First-principles data

RhPd [P4/mmm], uniaxial strain ε = -2.4% along [110]; SCAN; density of states within about 0.2 eV of the Fermi energy: 1.668 states/eV per atom; mean Fermi velocity ⟨v_F⟩: 3.709 10⁵ m/s; strain energy: 5.511 meV atom⁻¹; axial stress under uniaxial loading (tensile positive): -4.584 GPa
AgSn2 [R-3m]; revPBE (remark: doubtful: the k-mesh, or the interpolation on it, may be too coarse); density of states within about 0.2 eV of the Fermi energy: 0.410 states/eV per atom; mean Fermi velocity ⟨v_F⟩: 11.26 10⁵ m/s
ScPSe2Te2 [P-6m2]; LDA+SOC; density of states within about 0.2 eV of the Fermi energy: 0.623 states/eV per atom
HfTi3Si4 [Pm], (001) plane strained biaxially by +1%; DFT-LDA; density of states within about 0.2 eV of the Fermi energy: 0.308 states/eV per atom
PbSiGe2 [P-4m2], uniaxial strain ε = -0.5% along [110]; PW91 (remark: doubtful); density of states within about 0.2 eV of the Fermi energy: 0.083 states/eV per atom
NbS2, sheet; GGA-PBE; density of states within about 0.2 eV of the Fermi energy: 0.886 states/eV per atom; in-plane ⟨Y_2D⟩: 87.54 N/m
TiIrSi2 [Pmc21]; LDA+SOC (remark: doubtful: the average over energy may be far from the value at the Fermi level itself, and can even change the other way); density of states within about 0.2 eV of the Fermi energy: 0.621 states/eV per atom
Cs2AuBiBr6 [P4/mmm]; PBE+D3(BJ) (remark: doubtful); density of states within about 0.2 eV of the Fermi energy: 0.149 states/eV per atom
HfNiSi2 [Pmn21]; r²SCAN; density of states within about 0.2 eV of the Fermi energy: 0.271 states/eV per atom
D019 V3Sn, at p = 4 GPa; GGA-PBEsol; density of states within about 0.2 eV of the Fermi energy: 1.330 states/eV per atom
WZrSe4 [P3m1], constrained to the WPtSe4 lattice; rVV10; density of states within about 0.2 eV of the Fermi energy: 0.370 states/eV per atom
Cd2FeClBr5 [P3m1], (0001) plane strained biaxially by -2.25%; rVV10; density of states within about 0.2 eV of the Fermi energy: 0.364 states/eV per atom; degree of spin polarisation around E_F: -100 %; maximum spin magnetic moment on a single atom: 3.478 Bohr magnetons; strain energy: 5.641 meV atom⁻¹; mean in-plane stress (negative in compression): -1.542 GPa